Computed values

When BaPtPb3 (I4mm) is calculated with r2SCAN meta-GGA, the ρ × λ (worst axis) is 29.6 ×10⁻¹⁶ Ω m².
When Ba2MgIn6 (P-3m1) is calculated with r2SCAN meta-GGA, the ρ × λ (worst axis) is 38.1 ×10⁻¹⁶ Ω m².
When Ru3Ir5 (I-4m2) is calculated with r2SCAN meta-GGA, the ρ × λ (worst axis) is 5.81 ×10⁻¹⁶ Ω m².
We ran r2SCAN meta-GGA on Pt12AgIn3 (P4/mmm) and found that its ρ × λ (worst axis) is 14.6 ×10⁻¹⁶ Ω m².
We ran r2SCAN meta-GGA on Y2Ni3CuSn4 (P-4m2) and found that its ρ × λ (worst axis) is 18.9 ×10⁻¹⁶ Ω m².
We ran r2SCAN+rVV10 on SrLa2P (R3m) and found that its ρ × λ (worst axis) is 83.9 ×10⁻¹⁶ Ω m² and its transport spin polarisation is -8 %.
We ran r2SCAN meta-GGA on Sc2Pd2Ga (C2/c) and found that its ρ × λ (worst axis) is 25.5 ×10⁻¹⁶ Ω m².
When Sr5Ca4 (I4/mmm) is calculated with r2SCAN meta-GGA, the ρ × λ (worst axis) is 25.3 ×10⁻¹⁶ Ω m² and the transport spin polarisation is 0.0 %.
We ran r2SCAN meta-GGA on 1T-lithium vanadium disulfide and found that its ρ × λ (worst axis) is 441 ×10⁻¹⁶ Ω m².
When Ca2YIrO6 (P2_1/c) is calculated with r2SCAN meta-GGA, the ρ × λ (worst axis) is 75.8 ×10⁻¹⁶ Ω m² and the transport spin polarisation is -100 %.
We ran r2SCAN meta-GGA on Ca3Au9Sn2 (Immm) and found that its ρ × λ (worst axis) is 24.3 ×10⁻¹⁶ Ω m².
We ran r2SCAN meta-GGA on Nb4Pd4Pt3 (C2/m) and found that its ρ × λ (worst axis) is 47.8 ×10⁻¹⁶ Ω m².
When Ca3Pd2Ag2 (Cmmm) is calculated with r2SCAN meta-GGA, the ρ × λ (worst axis) is 20.5 ×10⁻¹⁶ Ω m².
When Y2RuGa (P4/mmm) is calculated with r2SCAN meta-GGA, the ρ × λ (worst axis) is 14.5 ×10⁻¹⁶ Ω m².
When Ba2Mg5Zn3 (Ibam) is calculated with r2SCAN meta-GGA, the ρ × λ (worst axis) is 30.9 ×10⁻¹⁶ Ω m².
We ran r2SCAN meta-GGA on Hf5Ir2In4 (Pbam) and found that its ρ × λ (worst axis) is 134 ×10⁻¹⁶ Ω m².